Calculated properties

## Li2Tm3Ge3 (space group Cmcm), (130) surface, ending in 2 Li over Tm2Ge2
r²SCAN results
average surface stress (fxx + fyy)/2 (positive in tension): 0.4 N/m

## ScZr2Ru3(100) surface (space group P4/mmm), outermost layer half a plane of Ru, subsurface ScZr2
r²SCAN results
average surface stress (fxx + fyy)/2 (positive in tension): 1.2 N/m

## LiPrGe2 (space group Pnma), (102) surface, ending in Pr over Pr and Li
r²SCAN results
average surface stress (fxx + fyy)/2 (positive in tension): 0.3 N/m

## CoGeTe(010) surface (space group Pbca), outermost layer Ge, subsurface Co
r²SCAN results
average surface stress (fxx + fyy)/2 (positive in tension): -0.8 N/m

## Ag2GeS3(110) surface (space group Cmc21), outermost layer GeS2, subsurface Ag
r²SCAN results
average surface stress (fxx + fyy)/2 (positive in tension): -0.1 N/m

## Ag2NiCr3Se8(10-11) surface (space group R-3m), outermost layer half a plane of Cr, subsurface Ag
r²SCAN results
average surface stress (fxx + fyy)/2 (positive in tension): 0.5 N/m

## Zr4CoP(100) surface (space group P4/mcc), outermost layer half a plane of P, subsurface Zr
r²SCAN results
average surface stress (fxx + fyy)/2 (positive in tension): -0.1 N/m

## Cs3MnO3(001) surface (space group P-1), outermost layer O, subsurface Cs
r²SCAN+U results
remark: The ionisation energy lies outside the usual range, so it may be wrong
average surface stress (fxx + fyy)/2 (positive in tension): 0.4 N/m

## Pr3RuI3(001) surface (space group P21/m), outermost layer 2 I, subsurface Pr
r²SCAN+rVV10 results
average surface stress (fxx + fyy)/2 (positive in tension): 0.0 N/m

## Ag2SbBS4(110) surface (space group Pmn21), outermost layer BS, subsurface S
r²SCAN results
average surface stress (fxx + fyy)/2 (positive in tension): 0.0 N/m

## stannite-type Cu2FeGeS4(001) surface, outermost layer half a plane of Cu, subsurface 2 S
r²SCAN results
average surface stress (fxx + fyy)/2 (positive in tension): -0.2 N/m

## Ca2BiO4(110) surface (space group Fd-3m), outermost layer half a plane of CaO2, subsurface CaBiO2
r²SCAN results
average surface stress (fxx + fyy)/2 (positive in tension): 0.4 N/m

## BaCu3O4(001) surface (space group Cmmm), outermost layer half a plane of Ba, subsurface Cu3O4
r²SCAN results
average surface stress (fxx + fyy)/2 (positive in tension): 0.1 N/m

## LaNi4Rh(110) surface (space group Cmmm), outermost layer half a plane of LaNi, subsurface Ni
r²SCAN results
average surface stress (fxx + fyy)/2 (positive in tension): 1.9 N/m

## spinel NiRh2S4(111) surface, outermost layer half a plane of Rh, subsurface Ni
r²SCAN results
average surface stress (fxx + fyy)/2 (positive in tension): 0.2 N/m

## NaCl-type TbSb(110) surface, outermost layer TbSb, subsurface TbSb
r²SCAN+rVV10 results
average surface stress (fxx + fyy)/2 (positive in tension): 1.2 N/m